Calculated properties

crystal	system	functional	remark	log₁₀ of the uptake selectivity ratio, oxidized Co over SiO₂, at 150 °C	log₁₀ of the uptake selectivity ratio, oxidized Co over SiO₂, at 250 °C	log₁₀ of the uptake selectivity ratio, oxidized Co over SiO₂, at 350 °C
wurtzite CoO(0001) with 5.7 bridging OH per nm² (a model of cobalt's native oxide) versus amorphous SiO2 with 4.1 OH per nm²	initial uptake of HfCl4 with no inhibitor, precursor at 10 Pa	transition-state theory on rev-vdW-DF2//r2SCAN+rVV10 (no better than guessing on published processes)	this method missed its lab check on sticking probabilities; first steps on ideal surfaces, not a film's selectivity; one patch of a glass that a learned potential made; the slab has a lower form; this approach missed its lab check on selectivity; this method nearly closes the oxide's gap; uptake on oxidised Co may be too high	0.1	0.4	1.0